DFT results

Compound  Space group  Case  Functional  Volume [Å³ per atom]
BiKMg₂Se  Pnma  -  HSE06+D3  26.2
Se₁₃Ta₁₀Te₅  Cm  -  r²SCAN+rVV10  22.4
NiSn₂Y₃  Pnma  -  DFT (r2SCAN)  25.5
MgNb₃O₆  P6̄2m  -  DFT (r2SCAN)  12.0
LiV3O4  Pm-3m  -  DFT (r2SCAN)  9.1
Hf₂IrZn  Fm3̄m  -  DFT (r2SCAN)  17.6
BiZnO2F  P4mm  -  r²SCAN+rVV10  14.1
CoGaTi₄  P4/mcc  without spin polarization  DFT (r2SCAN)  15.7
BiCaLu₃O₁₃Si₃  P3̄  -  DFT (r2SCAN)  12.1
In₇Lu₆Pd₁₆  Fm3̄m  -  DFT (r2SCAN)  18.8
Pb₂PtSe₂  P1  -  DFT (r2SCAN)  26.4
BiSb₃Ti₂  Fmm2  -  DFT (r2SCAN)  22.3
RhOs3Te8  R-3  -  DFT (r2SCAN)  22.4
C₆HfN₆Ru  Fm3̄m  -  DFT (r2SCAN)  21.5
LiMgO₁₆Sn₂Ta₃W  P1  -  DFT (r2SCAN)  11.5
Hf₁₆O₄₈OsZn₁₅  R3  -  hybrid DFT (HSE06)  11.6
PaHfMoRe3  P63mc  -  DFT (r2SCAN)  18.2
Ag3Ge2Si3P6  I-43m  -  DFT (r2SCAN)  19.0
ZrRu2Si2  Pbca  no spin  DFT (r2SCAN)  14.8
NiCu8P3  P63  -  DFT (r2SCAN)  12.0
GeNPtSc₂SrTh  P4/nmm  -  DFT (r2SCAN)  21.6
AlBiNb₆  I4/mmm  -  DFT (r2SCAN)  19.9
Ga₂MgTe₄  I4̄  -  hybrid DFT (HSE06)  32.7
AsMo₃Na₃Sb₂  P2₁/m  -  HSEsol  22.3